Simulation summary

a free-standing (001) film of 6 cation layers cut from polar orthorhombic (Pca21) ZrO2, polar axis c, with 1 × (O added as a peroxide) on each face per 27 Å² cell, faces named by its polarization as cut | one-shot HSE06 on r²SCAN+rVV10 orbitals and geometries (remark: not checked against measurements; the film left that phase as it relaxed, and what it became depends on the search; rough, as the bare film leaves this phase) | energy change from the bare film (per O added as a peroxide, taking up O2, negative if favorable) 0.078 eV
unsupported 5-cation-layer (111) slab cleaved from ferroelectric o-HfO2 (Pca21), top and bottom surfaces each with 2 adsorbed H2O per 45 Å² cell, polar direction c | one-shot HSE06 on r²SCAN+rVV10 orbitals and geometries (remark: the same calculation in r2SCAN+rVV10 missed its lab check; includes the effect of the field from its faces' net charge) | energy change from the bare film (per H2O taken up, negative if favorable) -1.270 eV
unsupported 6-cation-layer (001) slab cleaved from ferroelectric o-Hf0.5Zr0.5O2 (Pca21), c as the polar axis, Hf and Zr alternating plane by plane, 1 by 2 supercell of area 53 Å² with 1 O²⁻ shifted to its positive face from its negative face | one-shot HSE06 on r²SCAN+rVV10 orbitals and geometries (remark: not checked against measurements; it may have no barrier to the lower form; rough, as the bare film leaves this phase; only metastable) | energy change from the bare film (per pair of charges put on the faces, negative if favorable) 2.428 eV